Calculations on the uncharged aqueous species [NbO(C$_6$H$_5$O$_2$)(OH)$_2$(H$_2$O)] (distorted octahedral, singlet, ligand bound by 1 phenolic O and 1 phenolic OH, protonated at coordinated phenolic O; ligand, in any protonation state: catecholate) with B3LYP-D4/C-PCM with no outer waters yield a bond length from Nb to the ligand's phenolic O of 2.006 Å, a bond length from Nb to the ligand's phenolic OH of 2.474 Å, a niobium–oxo bond distance of 1.736 Å, a Nb–OH bond length of 1.951 Å and a Nb–O distance to the aqua ligand of 2.292 Å.